DFT results

1. Fe1 Ir1 Si1 (space group Pnma): r²SCAN density of states at the Fermi level 0.57 per eV per atom
2. C3H10N9NaO5 (space group Pc): r2SCAN + SOC valence-band spin splitting 0.00 meV, conduction-band spin splitting 0.00 meV
3. Al1 Cu1 Ga1 Ta1 (space group Pmmm): r²SCAN plasma energy ħω_p 5.11 eV, square root of the mean-square Fermi velocity 8.04 ×10⁵ m/s, λ × ρ0 16.4 ×10⁻¹⁶ Ω m², smallest intraband plasma frequency 4.94 eV, Drude plasma energy (maximum over directions) 5.30 eV, electrical resistivity times electron mean free path (ρ·λ) for transport along the best axis 15.6 ×10⁻¹⁶ Ω m²
4. F6 Fr3 Tl1 (space group P21/c): r²SCAN EFG Vzz (Tl) 1.82 ×10²¹ V/m², Tl-site field-gradient asymmetry parameter 0.47